Crystal, Space group, Functional, Result
EuCaMn4P4, P2/m, PBE, largest single-site spin moment (m_max) 6.417 μ_B
ordered TiSi₀.₅Ge₀.₅, Pmmm, PBEsol+SOC, theoretical bandgap energy 0.00 eV